{"compound": "amorphous Al2O3 between Mo(110) electrodes with 6.2 more O per nm²", "system": "O atom (bonded to 1 Al at 1.75 Å and 2 Mo at 2.01 to 2.20 Å; 1.7 Å into the amorphous Al2O3 from the electrode's outer plane) in a stack", "method": "r2SCAN ΔSCF", "remark": "atoms' shifts narrowly missed their lab check; one small model of the interface; the stack has a lower, rebuilt form; the oxide's binding energies are probably too high", "core-level O 1s binding energy (from the Fermi level, calibrated to one measured line) [eV]": 530.10}
{"compound": "H-transfer step from adsorbed CH3CH2OH to the Co(0001) surface, CH3CH2OH* → CH3CHOH* + H*", "method": "harmonic transition-state theory on optB88-vdW//rev-vdW-DF2", "remark": "the same calculation in rev-vdW-DF2 missed its lab check on barriers", "log10 of the forward rate constant in s⁻¹ (200 °C)": 3.7, "log10 of the forward rate constant in s⁻¹ (300 °C)": 5.1, "log10 of the forward rate constant in s⁻¹ (400 °C)": 6.2, "log10 of the backward rate constant in s⁻¹ (300 °C, per site at unit coverages)": 7.1, "log10 of the reaction probability per collision from the gas (300 °C)": -5.3}
{"compound": "the reaction BH* → B* + H* on Mo(110) precovered with 8.0 O per nm²", "system": "1.12 nm² cell", "method": "optB88-vdW//rev-vdW-DF2", "remark": "the same calculation in rev-vdW-DF2 missed its lab check on clean surfaces' barriers; the barrier may be too high, as the path starts above the reactants' lowest state", "activation barrier from the adsorbed reactant [eV]": 0.65, "reverse activation barrier from the separately adsorbed products [eV]": 0.45, "energy of the transition state less that on the clean surface, both relative to the gas [eV]": 0.64}
{"compound": "gas-phase dissociative electron attachment e⁻ + AlMe2(SiMe3) → AlMe2⁻ + SiMe3", "method": "CCSD(T)//ωB97X-D3(BJ)", "remark": "not checked against measurements", "thermochemical threshold energy at 0 K [eV]": 2.01}
{"compound": "otherwise H-covered GaN(0001), with one In atom in the nearest like top site that isn't bonded to the site", "system": "reaction NH3(g) + CH3* → NH2* + CH4(g) (exchange with a surface group; the molecule's H atom bonds to the surface group's C atom, and the rest of the molecule stays on the surface) at a surface Ga atom, H on three top atoms in four, a neighbouring Ga bears H, 1.05 nm² cell", "method": "transition-state theory on r2SCAN+rVV10", "remark": "not checked against measurements", "log10 of the rate of crossing the barrier in s⁻¹ (from the gas at 1 Torr, per free site, 700 °C)": 4.0, "log10 of the rate of crossing the barrier in s⁻¹ (from the gas at 1 Torr, per free site, 900 °C)": 3.7, "log10 of the rate of crossing the barrier in s⁻¹ (from the gas at 1 Torr, per free site, 1100 °C)": 3.5, "log10 of the rate constant of crossing the barrier in s⁻¹ (from the adsorbed state, 700 °C)": 5.7, "log10 of the rate constant of crossing the barrier in s⁻¹ (from the adsorbed state, 900 °C)": 6.9, "log10 of the rate constant of crossing the barrier in s⁻¹ (from the adsorbed state, 1100 °C)": 7.8}
{"compound": "L12 TiIr3", "space_group": "Pm-3m", "system": "single-crystalline, (110) top surface, I ∥ [001], specularity parameter p = 0 at all surfaces", "method": "r2SCAN + a Boltzmann size-effect model", "remark": "not checked against measurements; its bulk resistivity comes from a calculation that missed its lab check", "thin-film resistivity at 295 K (5 nm thick) [μΩ cm]": 20.7, "thin-film resistivity at 295 K (10 nm thick) [μΩ cm]": 16.9, "thin-film resistivity at 295 K (20 nm thick) [μΩ cm]": 14.7}
{"compound": "low-density a-InGaZnO4 model with ρ = 5.53 g·cm⁻³", "system": "In atom (bonded to 5 O at 2.06 to 2.40 Å), defect-free, melt-quenched sample 6", "method": "r2SCAN with semicore states", "remark": "such values missed their lab check, which had only other elements; a learned potential made the glass", "quadrupole coupling C_Q of ¹¹⁵In [MHz]": -348}
{"compound": "aqueous cleavage of the B-N bond of B(OH)2-NHBH2 (a cluster model of boron nitride) by water", "system": "model with 3 extra explicit waters, reacting associatively in pure water", "method": "r2SCAN-D4/SMD//B3LYP-D4", "remark": "this method missed its lab check; the change with temperature is unreliable; a lower path may exist", "log10 of the Eyring rate per bond in s⁻¹ (80 °C, in pure water)": -2.1, "log10 of the Eyring rate per bond in s⁻¹ (160 °C, in pure water)": -0.9}